AM05 gives SbSO (I4/mmm) (+1% uniaxial deformation along [110]) a density of states N(E) averaged over approximately EF ± 0.2 eV of 0.115 states/eV per atom, an elastic strain energy of 1.104 meV per atom and a uniaxial normal stress (compression negative) of 1.815 GPa.
vdW-DF-cx gives Cu7Si (Fm-3m) a density of states N(E) averaged over approximately EF ± 0.2 eV of 0.266 states/eV per atom.
r²SCAN predicts that TiZn₂Ga (P4/mmm) has a density of states N(E) averaged over approximately EF ± 0.2 eV of 0.348 states/eV per atom, an average Fermi velocity of 5.565 10⁵ m/s, a ħω_p (directional average) of 4.737 eV, a Drude ħω_p (ab-plane component) of 4.930 eV, a ħω_p,c of 4.324 eV and a product of resistivity and electron mean free path, averaged over directions of 14.61 10⁻¹⁶ Ω m².
mBEEF predicts that LaRhGe₃ (I4mm) has a density of states N(E) averaged over approximately EF ± 0.2 eV of 0.305 states/eV per atom.